DD-r²SCAN run on monoclinic HfO2 (P21/c), interstitial Ti, net spin 1 μB at charge +3 and 0 μB at charge +2 (remark: the spin is unsure; a lower electronic state was found) finished: mass-weighted displacement ΔQ between the charge states (+3/+2) = 2.93 amu^½ Å, largest displacement of an atom between the charge states (+3/+2) = 0.18 Å